DFT results

Compound  Space group  Method  Cross-section at the first peak of the Be K edge by the Bethe-Salpeter equation [Mb]
Be2Si2AsP3  C2  the Bethe-Salpeter equation for an X-ray absorption spectrum (on r2SCAN's bands)  4.70
rhombohedral Be1 S4 Zn3  R3m  the Bethe-Salpeter equation for an X-ray absorption spectrum (on r2SCAN's bands)  14.3
monoclinic Be1 F4 Sr1  P21/c  the Bethe-Salpeter equation for an X-ray absorption spectrum (on r2SCAN's bands)  10.1
Be2Ge2As3P  C2  the Bethe-Salpeter equation for an X-ray absorption spectrum (on r2SCAN's bands)  3.00